Formula  Space group  lab value  Theory  Result
CaRu$_3$O$_{12}$  R3c, rhombohedral  -  DFT-HSE06  sizes of the largest moments within atomic spheres (Ru) 0.26 μB; sizes of the largest moments within atomic spheres (O) 0.10 μB
KU(PO$_4$)$_2$  R$\bar{3}$, rhombohedral  -  DFT-HSE06  sizes of the largest moments within atomic spheres (U) 0.90 μB
Rb$_3$K$_4$O$_4$  Amm2, orthorhombic  -  DFT-HSE06  sizes of the largest moments within atomic spheres (O) 0.57 μB
C$_{13}$H$_{16}$ClCuN$_3$O$_3$  P$\bar{1}$, triclinic  -  DFT-HSE06  sizes of the largest moments within atomic spheres (Cu) 0.73 μB
NH$_4$MnCl$_3$  P2$_1$/c, monoclinic  NH4MnCl3 (cubic, orthorhombically distorted below TN, Pm-3m): ordered moment 5 μB (for Mn, 4.2 K)  DFT-HSE06  sizes of the largest moments within atomic spheres (Mn) 4.47 μB
Na$_3$WF$_8$  C2/c, monoclinic  -  DFT-HSE06  sizes of the largest moments within atomic spheres (W) 0.50 μB
Tl$_5$MnBr$_8$  C2, monoclinic  -  DFT-HSE06  sizes of the largest moments within atomic spheres (Mn) 4.50 μB
LiCaPdF$_6$  P4$_2$nm, tetragonal  -  DFT-HSE06  sizes of the largest moments within atomic spheres (Pd) 0.62 μB